We ran r2SCAN on r2SCAN+rVV10 geometries on a polar o-phase (Pca21) ZrO<sub>2</sub> (101) film with 8 layers of metal ions and vacuum on both sides (polar axis along c, clean surfaces) (remark: not checked against measurements; includes the effect of the field from its faces' net charge; it may have no barrier to the lower form; only metastable) and found that its slab energy in excess of the bulk crystal divided by the total area of both surfaces is 1.901 J m⁻² and its relative energy ΔE referenced to monoclinic P21/c bulk is 600.0 meV per cation.
When a freestanding HfO<sub>2</sub> membrane with (101) faces and 2 cation layers, derived from the tetragonal P42/nmc polymorph (hkl for a 3.6 × 3.6 × 5.2 Å cell, adsorbate-free, in-plane cell optimized, areas quoted as cleaved) is calculated with one-shot HSE06 on r2SCAN+rVV10 orbitals and geometries (remark: not checked against measurements; the film left that phase as it relaxed, and what it became depends on the search), the slab energy in excess of the bulk crystal divided by the total area of both surfaces is 0.756 J m⁻² and the relative energy ΔE referenced to monoclinic P21/c bulk is 682.7 meV per cation.